Calculations on cubic Cs<sub>2</sub>MnPdF<sub>6</sub> (#225) with r²SCAN+U yield a magnetic moment of 0.30 Bohr magnetons per atom. Calculations on Ca2TiReO6 (P21/c) with DFT-r2SCAN yield a density ρ of 5.95 g/cc, a signed distance to the hull of all other phases (positive above) of 10 meV per atom and a cohesive energy of the solid of 6.23 eV atom⁻¹. Calculations on MgNb2N4 (Cc) with DFT-r2SCAN yield a signed distance to the hull of all other phases (positive above) of 18 meV per atom. Calculations on tetragonal RbV<sub>2</sub>HS<sub>2</sub> (#123) with r²SCAN+rVV10 yield a maximum magnetic moment on an individual atom of 1.61 μ_B, a volume magnetization μ<sub>0M</sub> of 0.00 T and an E(lowest non-FM order) − E(FM) of -395 meV per magnetic atom. With DFT-r2SCAN, we obtain for monoclinic RbCuHf<sub>2</sub>Te<sub>5</sub> (#11) a magnetic moment of 0.00 Bohr magnetons per atom. Calculations on orthorhombic LaPdIn<sub>2</sub> (#63) with DFT-PBE yield a density ρ of 8.12 g/cc, a signed distance to the hull of all other phases (positive above) of -7 meV per atom, a cohesive energy of the solid of 3.82 eV atom⁻¹ and a D(E<sub>F</sub>) of 0.86 per eV per atom. With DFT-PBE, we obtain for orthorhombic lutetium sesquisulfide (Lu<sub>2</sub>S<sub>3</sub>) (#70) a magnetic moment of 0.00 Bohr magnetons per atom. Calculations on rhombohedral InBS<sub>3</sub> (#167) with DFT-r2SCAN yield a cell volume per atom of 19.7 Å³/atom. Calculations on tetragonal Ag<sub>3</sub>Hg<sub>2</sub>In<sub>3</sub>Te<sub>8</sub> (#81) with r²SCAN+rVV10 (remark: the crystal is unstable) yield an energy required to release Te as the elemental solid of 0.22 eV per Te atom. Calculations on hexagonal Th<sub>7</sub>Ni<sub>3</sub> (#186) with DFT-PBE yield a magnetic moment of 0.00 Bohr magnetons per atom. Calculations on pyrite-type palladium diantimonide with DFT-r2SCAN yield a heat of formation of -0.34 eV atom⁻¹. Calculations on orthorhombic Ir<sub>4</sub>TeS<sub>5</sub> (#18) with r²SCAN+D4 yield a calculated electronic band gap of 0.62 eV. Calculations on trigonal AgTi<sub>3</sub>Te<sub>6</sub> (#162) with r²SCAN+rVV10 yield a G-modulus of 22 GPa and a Young modulus of 56 GPa. Calculations on orthorhombic Ta<sub>5</sub>WTe<sub>2</sub> (#51) with r²SCAN+rVV10 yield a heat of formation of -0.17 eV atom⁻¹. With PBE0, we obtain for tetragonal Ba<sub>3</sub>Br<sub>2</sub>F<sub>4</sub> (#139) a heat of formation of -3.57 eV atom⁻¹. With r²SCANh, we obtain for monoclinic MgCd<sub>2</sub>WO<sub>6</sub> (#5) a magnetic moment of 0.00 Bohr magnetons per atom. Calculations on hexagonal Cr(IO<sub>3</sub>)<sub>3</sub> (#173) with r²SCAN+rVV10 yield a heat of formation of -0.76 eV atom⁻¹. With DFT-HSE06, we obtain for tetragonal CsCuF<sub>3</sub> (#140) a cell volume per atom of 17.1 Å³/atom. With r²SCAN+U, we obtain for MnCl2 (I-42d) a maximal altermagnetic spin-splitting energy of 0.10 eV and an energy of the lowest non-altermagnetic order relative to the lowest altermagnetic order of 10.7 meV per magnetic atom. Calculations on hexagonal Na<sub>2</sub>CaCd<sub>3</sub> (#194) with DFT-PBE yield a density ρ of 4.03 g/cc, a signed distance to the hull of all other phases (positive above) of 96 meV per atom, a cohesive energy of the solid of 1.16 eV atom⁻¹ and a D(E<sub>F</sub>) of 0.44 per eV per atom. Calculations on orthorhombic Pd<sub>3</sub>Pb<sub>2</sub>S<sub>2</sub> (#63) with DFT-r2SCAN yield a density ρ of 8.93 g/cc, a cohesive energy of the solid of 3.89 eV atom⁻¹ and a D(E<sub>F</sub>) of 0.218 per eV per atom. Experiment gives Pd3Pb2S2 (laflammeite, monoclinic) a density of 9.41 g/cm³ (natural mineral, calculated from X-ray cell). With DFT-r2SCAN, we obtain for cubic FeCoIrGa (#216) a calculated electronic band gap of 0.00 eV. With PBEsol+DMFT at 600 K, paramagnetic, we obtain for Mn2CrO4 (Fd-3m) (double counting: following, kelvin: 600) a DMFT band gap in the paramagnetic phase of 1.7 eV, a maximum persistent local magnetic moment along one axis in the paramagnetic state (DMFT) of 4.8 μ_B and a largest equal-time local moment along one axis in DMFT of 4.81 μ_B. With DFT-r2SCAN, we obtain for rhombohedral Dy<sub>4</sub>Ir<sub>7</sub>Sn<sub>6</sub> (#166) a density ρ of 12.85 g/cc, a signed distance to the hull of all other phases (positive above) of 108 meV per atom and a D(E<sub>F</sub>) of 0.28 per eV per atom.